1. methylated amorphous SiO2 (a model of SiOCH), with 2.8 Si-CH3 and 1.4 OH per nm², reaction O-H* + Ta(NMe2)5 → O-Ta(NMe2)4* + HNMe2 (Ta(NMe2)5 = pentakis(dimethylamido)tantalum) at a full inhibitor layer of (dimethylamino)trimethylsilane (bound by SiMe3(NMe2) + H* → SiC3H9* + C2H7N; 0.7 per nm²), 1.45 nm² cell: ωB97M-V//r2SCAN+rVV10 (remark: not checked against measurements; one patch of a glass that a learned potential made; the slab may have a lower form) E_TS relative to the separated reactants 0.11 eV, reaction barrier from the adsorbed state 1.04 eV, ΔE‡ shift of the TS level by the inhibitor (inhibited − uninhibited, best site on each) 0.96 eV, ΔE, separated reactants → adsorbed products -1.31 eV, ΔE_rxn (separated reactants → separated products) -0.72 eV
2. clean Mo(110) surface, reaction [C5H7O2]* + Ru(tmm)(CO)3 → [C5H7O2]Ru(tmm)(CO)2* + CO (Ru(tmm)(CO)3 = tricarbonyl(trimethylenemethane)ruthenium) at a full inhibitor layer of acetylacetone (enol) (bound by Hacac → C5H7O2* + ½ H2; 3.3 per nm²), less one molecule per cell,, 1.54 nm² of surface per supercell: rev-vdW-DF2//r2SCAN+rVV10 (remark: not checked against measurements; from a constrained structure, not a true saddle; the constraint may raise the top) E_TS relative to the separated reactants 0.88 eV, reaction barrier from the adsorbed state 1.28 eV
3. BSG oxide with a 4:15 B-to-Si atomic ratio (simulation cell Si30B8O72), reaction B-O + HF → B-F + H-O of one molecule with one B-O bond, single representative site, bond length 1.36 Å, bond angle 143° at the leaving O, nearest neighbors 3 O for the attacked B and 1 B and 1 Si for the leaving O: PBE0-D3(BJ) on r2SCAN+rVV10 geometries (remark: barely checked against measurements; the glass is a bond-switching model; probably about 0.2 eV too low, to judge by coupled cluster on molecules) saddle-point energy (isolated molecule + pristine glass taken as zero) 0.83 eV, barrier height from the molecule's lowest-energy configuration adjacent to the bond 1.12 eV
4. clean W(110) surface, reaction [CH2O]* + Mo(PhEt)2 → [CH2O]Mo(PhEt)* + PhEt (Mo(PhEt)2 = bis(ethylbenzene)molybdenum) at a full inhibitor layer of trimethoxy(propyl)silane (bound by Si(nPr)(OMe)3 → SiC5H13O2* + CH2O* + ½ H2; 2.0 per nm²), 1.48 nm² of surface per supercell: r2SCAN+rVV10 (remark: not checked against measurements; from a constrained structure, not a true saddle; the true top may be higher) E_TS relative to the separated reactants 1.64 eV, reaction barrier from the adsorbed state 2.51 eV
5. NH2/NH-terminated amorphous Si3N4 (4.3 NH2/nm², 4.3 NH/nm²), reaction N-[C3H7Cl2Si]* + Hf(NMe2)4 → N-Hf(NMe2)3* + [C3H7Cl2Si]NMe2 (Hf(NMe2)4 = tetrakis(dimethylamido)hafnium) at a full inhibitor layer of trichloro(propyl)silane (bound by Si(nPr)Cl3 + H* → SiC3H7Cl2* + HCl; 2.6 per nm²), less one molecule per cell,, 1.16 nm² of surface per supercell: ωB97M-V//r2SCAN+rVV10 (remark: not checked against measurements; a higher saddle may lie on the way; from a constrained structure, not a true saddle; its edge-sharing tetrahedra may be unusually reactive; one patch of a glass that a learned potential made; the slab has a lower form) E_TS relative to the separated reactants 1.68 eV, reaction barrier from the adsorbed state 2.40 eV
6. a-HfO2 with a surface OH coverage of 6.7 per nm², reaction O-H* + Hf(NEtMe)4 → O-Hf(NEtMe)3* + HNEtMe (Hf(NEtMe)4 = tetrakis(ethylmethylamido)hafnium) at a full inhibitor layer of butanethiol (bound by BuSH + OH* → C4H9S* + H2O; 3.3 per nm²), 1.19 nm² of surface per supercell: rev-vdW-DF2//r2SCAN+rVV10 (remark: not checked against measurements; from a constrained structure, not a true saddle; one patch of a glass that a learned potential made) E_TS relative to the separated reactants 0.81 eV, reaction barrier from the adsorbed state 1.58 eV, ΔE‡ shift of the TS level by the inhibitor (inhibited − uninhibited, best site on each) 2.57 eV
7. amorphous phase of MgSiO3, reaction Si-O + H2O → Si-OH + H-O of one molecule with one Si-O bond, single site chosen for a low-energy product: bond length 1.71 Å, Si under attack bound to 4 O, departing O bound to 2 Si and 1 Mg with angles of 112° and 112° to that bond: r2SCAN on r2SCAN+rVV10 geometries (remark: barely checked against measurements; a learned potential made the glass; other bonds change too; probably about 0.2 eV too low, to judge by coupled cluster on molecules; the search is unsure in glasses with a metal; counted from a lower form of the glass) saddle-point energy (isolated molecule + pristine glass taken as zero) 2.18 eV
8. clean Ru(0001) surface, reaction Ru(dmbd)(CO)3 → Ru(dmbd)(CO)2* + CO* (Ru(dmbd)(CO)3 = tricarbonyl(2,3-dimethylbutadiene)ruthenium) at a full inhibitor layer of 3-hexyne (bound by hexyne → C6H9* + ½ H2; 3.2 per nm²), 1.57 nm² of surface per supercell: optB88-vdW//r2SCAN+rVV10 (remark: not checked against measurements) E_TS relative to the separated reactants 1.25 eV, reaction barrier from the adsorbed state 1.82 eV, ΔE, separated reactants → adsorbed products -0.55 eV
9. a-Al2O3 with a surface OH coverage of 7.2 per nm², reaction [CH3O3S]* + Mo(CO)6 → [CH3O3S]Mo(CO)5* + CO at a full inhibitor layer of methanesulfonic acid (bound by MeSO3H + OH* → CH3SO3* + H2O; 3.6 per nm²), less one molecule per cell,, 1.11 nm² of surface per supercell: HSE06-D3(BJ)//r2SCAN+rVV10 (remark: not checked against measurements; one patch of a glass that a learned potential made; the slab has a lower form) E_TS relative to the separated reactants 0.69 eV, reaction barrier from the adsorbed state 1.44 eV, ΔE, separated reactants → adsorbed products 0.20 eV, ΔE_rxn (separated reactants → separated products) 0.23 eV
10. clean TiN(100) surface, reaction [C5H7O2]* + MoOCl4 → Cl* + [C5H7O2]MoOCl3* at a full inhibitor layer of acetylacetone (enol) (bound by Hacac → C5H7O2* + ½ H2; 3.4 per nm²), 1.78 nm² of surface per supercell: optB88-vdW//r2SCAN+rVV10 (remark: not checked against measurements; the top may be a constrained point on the way into the layer) E_TS relative to the separated reactants -0.04 eV
11. hydroxylated m-ZrO2(-111) with 4.5 bridging OH/nm², reaction aniline → NHPh* + H* (by N-H scission), 1.33 nm² of surface per supercell: r2SCAN+rVV10 (remark: this method missed its lab check on barriers) E_TS relative to the separated reactants -0.73 eV
12. a-TiO2 with a surface OH coverage of 4.1 per nm², reaction O-[C4H12NSi]* + HfCl4 → O-HfCl3* + [C4H12NSi]Cl* at a full inhibitor layer of bis(dimethylamino)dimethylsilane (bound by SiMe2(NMe2)2 + H* → SiC4H12N* + C2H7N; 2.0 per nm²), less one molecule per cell,, 1.46 nm² of surface per supercell: HSE06-D3(BJ)//r2SCAN+rVV10 (remark: not checked against measurements; a higher saddle may lie on the way; one patch of a glass that a learned potential made) E_TS relative to the separated reactants -0.39 eV, reaction barrier from the adsorbed state 1.66 eV